Computed values

With PET-OMat-S (machine-learned potential), we obtain for orthorhombic magnesium telluride [Pmmn] an energy of formation of -0.82 eV per atom. Experiment gives MgTe (wurtzite (B4), P63mc) a formation enthalpy of -208 kJ/mol (298 K).

Calculations on monoclinic Ag4Au3 (001) [C2/m] (film thickness 12.5 Å) with DFT-r2SCAN yield a work function of 4.42 eV.

Calculations on tetragonal MoTa2HfC4 [I-4m2] with DFT (LDA) yield a density of states within about 0.4 eV of the Fermi level of 0.391 states/eV per atom.

With MS1, we obtain for cubic ZnCu2Zr (110) [Fm-3m] (film thickness 4.3 Å) (remark: doubtful: it includes the strain energy of another functional's geometry) a surface energy of 1.63 J/m².

Calculations on orthorhombic Pt2Mg5Ba (010) [Immm] (film thickness 8.2 Å) with DFT-HSE06 yield a work function of 3.20 eV.

Calculations on the (10-11) surface of Pd2NiSn4 [R-3m] (14.4 Å film) with rMS-RPBEl (remark: doubtful: it includes the strain energy of another functional's geometry) yield a surface energy of 0.79 J/m².

With DFT-r2SCAN, we obtain for a tin dopant on an aluminum site (site 2 of 6) in monoclinic Al6PAs3Sb2 [Pm] (with 16.7% tin) a lattice constant a of 7.091 Å, a lattice constant b of 4.171 Å, a lattice constant c of 10.40 Å, a mean distance from the doped site to its 4 nearest neighbours of 2.710 Å and a change in volume per atom of 4.499 %.

Calculations on a silicon dopant on a boron site in rhombohedral MnB2GeO6 [R-3] (substituted fraction x = 1/8) with DFT-PBEsol yield a net spin moment of the cell of 19 μB and a largest spin moment on one atom of 4.215 μB.